First-principles data

| Formula | Space group | Method | Remark | Energy of mixing from ZrSSe and TiSSe in the P63mc structure [meV/atom] |
|---|---|---|---|---|
| Zr3TiS4Se4 | Cm, monoclinic | r2SCAN+D3(BJ)-ATM | doubtful: it includes the strain energy of another functional's geometry | 17.02 |
| ZrTi3S4Se4 | Cm, monoclinic | rVV10 | doubtful: the cell and its end members may not have kept one structure | 17.20 |